1. GaAl2(PO4)3 (C2, #5): DFT-r2SCAN n-type DOS effective mass 0.60 m0, effective density of states in the conduction band at 300 K 1.2e+19 cm^-3, energy separation to the next conduction band 1.41 eV, hole effective mass 10 m0, density-of-states mass md* for holes 16 m0, hole effective density of states (Nv) at 300 K 1.6e+21 cm^-3
2. Na2Si3O7·H2O (P2_1/c, #14): DFT-r2SCAN n-type DOS effective mass 0.52 m0, effective density of states in the conduction band at 300 K 9.5e+18 cm^-3, energy separation to the next conduction band 0.84 eV, density-of-states mass md* for holes 20 m0, hole effective density of states (Nv) at 300 K 2.3e+21 cm^-3, energy separation between the two highest valence bands 0.00 eV